corundum (alumina), aluminum-site gallium, charge +1, spin 1/2, about C1 symmetry, nucleus: Al with 6 O at 1.83 to 2.03 Å, 2.03 Å from the atom with the most spin | r²SCAN on HSE06 geometries | ²⁷Al quadrupolar coupling constant: 3.40 MHz | atomic spin population (Voronoi partitioning): -0.004 electrons